r2SCAN gives CaZnIrO5 (#15) a nearest neighbours (Zn–O) of 1.89 Å, a nearest neighbours (Ir–O) of 1.91 Å and a nearest neighbours (Ca–O) of 2.33 Å. r2SCAN+rVV10 predicts that In(SeH)Se (#9) has a nearest neighbours (H–Se) of 1.48 Å and a nearest neighbours (In–Se) of 2.52 Å. r2SCAN predicts that LiVSeS (P63mc) has a nearest neighbours (V–S) of 2.44 Å, a nearest neighbours (V–Se) of 2.53 Å and a nearest neighbours (Li–S) of 2.54 Å. r2SCAN predicts that HfZr2Ir2CuAl3 (#38) has a nearest neighbours (Cu–Al) of 2.50 Å, a nearest neighbours (Ir–Al) of 2.71 Å, a nearest neighbours (Hf–Ir) of 2.76 Å and a nearest neighbours (Zr–Ir) of 2.78 Å. r2SCAN predicts that LaCu2Sn2 (#11) has a nearest neighbours (Cu–Sn) of 2.56 Å and a nearest neighbours (La–Cu) of 3.25 Å. r2SCAN gives Sc4Rh2ZnGa (R-3m) a nearest neighbours (Sc–Zn) of 2.82 Å, a nearest neighbours (Sc–Rh) of 2.83 Å and a nearest neighbours (Sc–Ga) of 2.84 Å. r2SCAN predicts that Ti4InAsN2 (P-6m2) has a nearest neighbours (Ti–N) of 2.09 Å, a nearest neighbours (Ti–As) of 2.58 Å and a nearest neighbours (Ti–In) of 2.99 Å. r2SCAN predicts that LaZn2Si2 (#129) has a nearest neighbours (Zn–Si) of 2.42 Å and a nearest neighbours (La–Si) of 3.27 Å. r2SCAN+rVV10 predicts that HfZrBiSb (#187) has a nearest neighbours (Hf–Sb) of 2.83 Å, a nearest neighbours (Zr–Sb) of 2.86 Å, a nearest neighbours (Hf–Bi) of 3.00 Å and a nearest neighbours (Zr–Bi) of 3.03 Å. r2SCAN gives Rh5AuZn6 (#71) a nearest neighbours (Rh–Zn) of 2.55 Å and a nearest neighbours (Au–Zn) of 2.65 Å. r2SCAN gives WNiRh2 (#59) a nearest neighbours (Ni–Rh) of 2.61 Å and a nearest neighbours (W–Rh) of 2.61 Å. r2SCAN+rVV10 predicts that CsAg2ReBr8 (#2) has a nearest neighbours (Re–Br) of 2.49 Å, a nearest neighbours (Ag–Br) of 2.64 Å and a nearest neighbours (Cs–Br) of 3.56 Å. r2SCAN gives Cr2NiRh5 (#139) a nearest neighbours (Cr–Rh) of 2.65 Å, a nearest neighbours (Ni–Rh) of 2.65 Å and a nearest neighbours (Rh–Rh) of 2.65 Å. r2SCAN gives Ta2Fe3Ga (#194) a nearest neighbours (Fe–Fe) of 2.34 Å, a nearest neighbours (Fe–Ga) of 2.48 Å and a nearest neighbours (Ta–Ga) of 2.84 Å. r2SCAN gives ZrNbGe (#139) a nearest neighbours (Nb–Nb) of 2.73 Å, a nearest neighbours (Nb–Ge) of 2.79 Å and a nearest neighbours (Zr–Ge) of 2.80 Å. r2SCAN predicts that Ta2Cr3Cu (#194) has a nearest neighbours (Cr–Cr) of 2.32 Å, a nearest neighbours (Cr–Cu) of 2.51 Å and a nearest neighbours (Ta–Cu) of 2.81 Å. r2SCAN+U gives WO2F (Pc) a nearest neighbours (W–O) of 1.78 Å and a nearest neighbours (W–F) of 2.06 Å. r2SCAN predicts that ordered YIn0.5Al0.5 (#123) has a nearest neighbours (Y–Al) of 3.15 Å and a nearest neighbours (Y–In) of 3.23 Å. r2SCAN predicts that CmTiO3Cl (C2/m) has a nearest neighbours (Ti–O) of 1.85 Å, a nearest neighbours (Cm–O) of 2.23 Å and a nearest neighbours (Cm–Cl) of 2.96 Å. r2SCAN gives Mg6AuGa2 (#189) a nearest neighbours (Mg–Au) of 2.72 Å and a nearest neighbours (Mg–Ga) of 2.84 Å. r2SCAN predicts that VMnCoRu (#216) has a nearest neighbours (Mn–Co) of 2.55 Å, a nearest neighbours (V–Co) of 2.55 Å and a nearest neighbours (V–Ru) of 2.55 Å. r2SCAN+U predicts that Fr2LiCr3F12 (R-3m) has a nearest neighbours (Cr–F) of 1.87 Å, a nearest neighbours (Li–F) of 2.05 Å and a nearest neighbours (Fr–F) of 3.11 Å. r2SCAN predicts that NiRh4Pt7 (#164) has a nearest neighbours (Ni–Pt) of 2.61 Å and a nearest neighbours (Rh–Pt) of 2.72 Å. r2SCAN+rVV10 gives BaAu2SnSe4 (I222) a nearest neighbours (Au–Se) of 2.45 Å, a nearest neighbours (Sn–Se) of 2.56 Å and a nearest neighbours (Ba–Se) of 3.39 Å.